Simulation summary

Compound  Space group  Case  Method  Remark  Result
zinc-blende GaAs  F-43m, #216  iron-on-gallium substitution, neutral defect with 5 unpaired electrons, concentration 1 × 10²⁰ cm⁻³  PBEsol (partly with r2SCAN force constants) + T-matrix and Boltzmann transport  the same calculation in r2SCAN missed its lab check; leaves out scattering by the defect's spin or reorientation; the change in the bonds probably reaches beyond the atoms calculated  mean phonon-defect scattering rate from the mass change alone (0.5 THz) 0.00054 ns⁻¹; mean phonon-defect scattering rate from the mass change alone (1 THz) 0.011 ns⁻¹; mean phonon-defect scattering rate from the mass change alone (1.5 THz) 0.10 ns⁻¹; mean phonon-defect scattering rate from the mass change alone (2 THz) 0.80 ns⁻¹; mean phonon-defect scattering rate from the mass change alone (3 THz) 2.4 ns⁻¹; mean phonon-defect scattering rate from the mass change alone (4 THz) 0.35 ns⁻¹
InGaZnO4 quenched into the amorphous state at 3 K ps⁻¹  -  O atom (bonded to 2 In and 2 Ga at 1.91 to 2.43 Å), undefected host, quenched structure no. 4  r2SCAN with semicore states  such values missed their lab check; a learned potential made the glass; the sign means little, as η is near 1  quadrupole coupling C_Q of ¹⁷O 2.67 MHz
t-phase (P42/nmc) Hf0.5Zr0.5O2 with Al and Si dopants on 12.5% and 6.25% of the cation sites and compensating vacancies on 3.12% of the O sublattice  -  0 GPa, Hf13Zr13Al4Si2O62 quasirandom supercell, single configuration  PBEsol  the same calculation in r2SCAN+rVV10 missed its lab check; the tetragonal cell is distorted, and is tetragonal only on average; linear only in small fields  mean static permittivity (at fixed strain) 28.5; lowest principal static permittivity (at fixed strain) 22.3; middle principal static permittivity (at fixed strain) 27.8; highest principal static permittivity (at fixed strain) 35.3
clean Mo(110)  -  F atom (bonded to 3 Mo of the surface; one of 3 alike) of reacted ClF3 (split into Cl (on Mo) and 3 × F (on Mo)), surface coverage 0.89 nm⁻²  r2SCAN on r2SCAN+rVV10 geometries  other products may be lower  Bader charge of F (ground state) -0.75 e; Bader charge of F (with the core hole, counting its charge) -0.09 e; adsorbate's gain of Bader electrons with the core hole (which overstates the charge transfer) 0.35; range of the initial-state F 1s shifts over the like atoms (highest less lowest) 0.09 eV
gaseous InMe(NH2)2  -  name: diamido(methyl)indium  ωB97M-V//ωB97X-D3(BJ)  not checked against measurements; a structure keeps a stray imaginary mode  adiabatic ionization energy 8.18 eV
beta-Si3N4  -  oxygen-on-nitrogen substitution neighboring a phosphorus-on-silicon substitution, charge -2, on the N site with 3 Si at 1.73 Å, atom: O with 2 Si at 1.63 Å, part of the defect  HSE06 ΔSCF on r2SCAN geometries  such values missed their lab check  core-level O 1s binding-energy shift (relative to O on N's site at charge +1) -3.41 eV
sinoite (Si2N2O)  -  boron-on-silicon substitution neighboring oxygen on the nitrogen site, charge 0, atom: B with 1 O at 1.38 Å and 2 N at 1.47 to 1.50 Å, part of the defect  HSE06 ΔSCF on r2SCAN geometries  such values missed their lab check, which had only other elements  core-level B 1s binding-energy shift (relative to B on Si's site at charge -1) 1.21 eV
Zr5Sn3Si  P63/mcm, #193  after r2SCAN structural relaxation  PBEsol + Boltzmann transport with a constant mean free path  the same calculation in r2SCAN missed its lab check; so anisotropic that a polycrystal's value can lie far from the mean  ordinary weak-field Hall coefficient at 295 K (negative if electron-like) (field along a) -1.56 ×10⁻¹⁰ m³/C; ordinary weak-field Hall coefficient at 295 K (negative if electron-like) (field along c) -0.448 ×10⁻¹⁰ m³/C; ordinary weak-field Hall coefficient at 295 K (negative if electron-like) (averaged over directions) -1.19 ×10⁻¹⁰ m³/C
gaseous NbI  -  name: niobium monoiodide  PBE0-D3(BJ)//ωB97X-D3(BJ)  not checked against measurements  vertical ionization energy 7.12 eV; adiabatic ionization energy 7.09 eV
CaRh2Ge2  I4/mmm, #139  after r2SCAN structural relaxation  r2SCAN+SOC + Boltzmann transport with a constant relaxation time  the same calculation in r2SCAN missed its lab check on Hall coefficients for a constant mean free path; the mean Hall coefficient's sign depends on the scattering that is assumed  ordinary weak-field Hall coefficient at 295 K (negative if electron-like) (field along a) 4.11 ×10⁻¹⁰ m³/C; ordinary weak-field Hall coefficient at 295 K (negative if electron-like) (field along c) -0.694 ×10⁻¹⁰ m³/C; ordinary weak-field Hall coefficient at 295 K (negative if electron-like) (averaged over directions) 2.51 ×10⁻¹⁰ m³/C
non-crystalline SiO2 with 4.1 surface OH groups per square nanometer  -  tricarbonyl(2,3-dimethylbutadiene)ruthenium adsorbed on a full inhibitor layer of bis(dimethylamino)dimethylsilane (bound by SiMe2(NMe2)2 + H* → SiC4H12N* + C2H7N; 2.1 per nm²), in-plane cell area 1.45 nm², pressure of the gas 10 Pa  transition-state theory on rev-vdW-DF2//r2SCAN+rVV10  not checked against measurements; one patch of a glass that a learned potential made; the slab has a lower form; with estimated vibrations  log10 of the equilibrium fractional coverage by the intact molecule, ignoring reactions (250 °C) -8.8
Si3N4/GaN (polar faces)  -  Si atom (bonded to 3 N at 1.75 to 1.77 Å and 1 Si at 2.46 Å; 1.8 Å from the defect's centre; 2.2 Å into the amorphous Si3N4 from the interface at the Ga face (0001) of GaN) at an N vacancy (charge +1; 1.5 Å into the amorphous Si3N4 from the interface at the Ga face (0001) of GaN) in a stack  HSE06  one small model of the interface; a bond of the stack has broken  intrinsic-atomic-orbital (IAO) charge of Si (ground state) 1.20 e
wurtzite AlN  -  iron interstitial, defect charge +1, spin magnetic moment 3 μ_B  HSE06  -  distance from Fe to Al (the 4th to 6th nearest Al) 2.44 Å; stretching force constant between Fe and Al (the 4th to 6th nearest Al) 4.7 eV/Å²
otherwise H-covered Si(111)  -  reaction SiH3CH3(g) → SiH2CH3* + H* (dissociative adsorption) at two neighbouring top atoms (bare Si and bare Si), 1.15 nm² cell  transition-state theory on r2SCAN+rVV10  this method missed its lab check on barriers  log10 of the rate of crossing the barrier in s⁻¹ (from the gas at 1 Torr, per free site, 400 °C) 2.5; log10 of the rate of crossing the barrier in s⁻¹ (from the gas at 1 Torr, per free site, 600 °C) 2.4; log10 of the rate of crossing the barrier in s⁻¹ (from the gas at 1 Torr, per free site, 800 °C) 2.4; log10 of the rate of crossing the barrier in s⁻¹ (from the gas at 1 Torr, per free site, 1000 °C) 2.5; log10 of the rate constant of crossing the barrier in s⁻¹ (from the adsorbed state, 400 °C) 10.9; log10 of the rate constant of crossing the barrier in s⁻¹ (from the adsorbed state, 600 °C) 11.1
gas-phase DEA channel (ZnBr2)2 + e⁻ → ZnBr2⁻ + ZnBr2  -  -  ωB97M-V//ωB97X-D3(BJ)  not checked against measurements  thermochemical threshold energy at 0 K -0.34 eV
Si substituting for Co at the coincidence interface of Si-terminated CoSi2(111) with β-Si3N4(0001)  -  single antisite per 0.49 nm², domain-matched 4:1 in surface cells, rotated 0°, residual strain of -1.2% and -1.2% in the Si3N4  r2SCAN  this method missed its lab check; an idealized interface, with no sites tried inside the Si3N4; the fracture surfaces are metastable  Rice-Wang change in the work of separation per antisite atom (negative if embrittling) (antisite atom on the CoSi2 fracture surface) -0.34 eV; change in the work of separation per area (antisite atom on the CoSi2 fracture surface) -0.11 J/m²